DFT results

r²SCAN ΔSCF on r²SCAN+rVV10 geometries predicts that an F atom (bonded to Mo; accepting an H bond from O; F-Mo 1.89 Å; one of 4 alike) of intact adsorbed MoF6 on amorphous Al2O3 with 7.2 OH groups/nm² (adsorption density 0.90 nm⁻²) (remark: its lab check passed, but had no case like this; one small patch, and a learned potential made the glass; the surface is metastable, as it has a lower form; includes a rearrangement of the slab; at best metastable, as a reacted form is lower; a bond of the surface opens) has a core-level F 1s binding energy (from the vacuum level of the adsorbate-free surface, calibrated to one measured line) of 690.10 eV. PBEsol ΔSCF on r²SCAN+rVV10 geometries gives an F atom (bonded to 2 Ru of the surface) of reacted hexafluorobutadiene (split into F (on Ru) and C4F5 (on O and Ru)) on Ru(0001)-p(2×2)-O (θ = 1/4, hcp sites) (adsorption density 0.99 nm⁻²) (remark: its lab check passed, but had no case like this; other products may be lower) a core-level F 1s binding energy (from the Fermi level, calibrated to one measured line) of 683.03 eV.